Computed values

VWMo3 (Cmcm) | DFT (r2SCAN) | reflectance (λ = 450 nm) 59 % | reflectance (λ = 550 nm) 57 % | reflectance (λ = 633 nm) 60 % | reflectance (λ = 650 nm) 60 %
Mg3Hf2In3 (Pmmm) | DFT (r2SCAN) | reflectance (λ = 450 nm) 52 % | reflectance (λ = 550 nm) 58 % | reflectance (λ = 633 nm) 56 % | reflectance (λ = 650 nm) 56 %
As1 Bi1 C2 Sc4 (P-6m2, no. 187) | DFT (r2SCAN) | reflectance (λ = 450 nm) 46 % | reflectance (λ = 550 nm) 50 % | reflectance (λ = 633 nm) 45 % | reflectance (λ = 650 nm) 45 %
YSc2P3 (P-3m1) | DFT (r2SCAN) | reflectance (λ = 450 nm) 38 % | reflectance (λ = 550 nm) 39 % | reflectance (λ = 633 nm) 40 % | reflectance (λ = 650 nm) 40 %
Pd1 Te5 Y6 (C2/m, no. 12) | r2SCAN+rVV10 | reflectance (λ = 450 nm) 25 % | reflectance (λ = 550 nm) 23 % | reflectance (λ = 633 nm) 27 % | reflectance (λ = 650 nm) 28 %
SrZrIr2Al (I-4m2) | DFT (r2SCAN) | reflectance (λ = 450 nm) 50 % | reflectance (λ = 550 nm) 45 % | reflectance (λ = 633 nm) 48 % | reflectance (λ = 650 nm) 47 %
Ir3 La4 (R-3m, no. 166) | DFT (r2SCAN) | reflectance (λ = 450 nm) 47 % | reflectance (λ = 550 nm) 48 % | reflectance (λ = 633 nm) 54 % | reflectance (λ = 650 nm) 54 %
Ag1 Al7 Sr2 (P-4m2, no. 115) | DFT (r2SCAN) | reflectance (λ = 450 nm) 61 % | reflectance (λ = 550 nm) 59 % | reflectance (λ = 633 nm) 58 % | reflectance (λ = 650 nm) 57 %
As1 Ir1 La4 S2 (P2/m, no. 10) | r2SCAN+rVV10 | reflectance (λ = 450 nm) 36 % | reflectance (λ = 550 nm) 33 % | reflectance (λ = 633 nm) 30 % | reflectance (λ = 650 nm) 29 %
Ca1 La1 Sb4 Y2 (P2/m, no. 10) | r2SCAN+rVV10 | reflectance (λ = 450 nm) 29 % | reflectance (λ = 550 nm) 32 % | reflectance (λ = 633 nm) 31 % | reflectance (λ = 650 nm) 31 %
Cr3 Ga1 (Pm-3n, no. 223) | DFT (r2SCAN) | reflectance (λ = 450 nm) 49 % | reflectance (λ = 550 nm) 49 % | reflectance (λ = 633 nm) 47 % | reflectance (λ = 650 nm) 47 %
Cu2 Ir1 Sr1 (R3m, no. 160) | DFT (r2SCAN) | reflectance (λ = 450 nm) 51 % | reflectance (λ = 550 nm) 49 % | reflectance (λ = 633 nm) 47 % | reflectance (λ = 650 nm) 48 %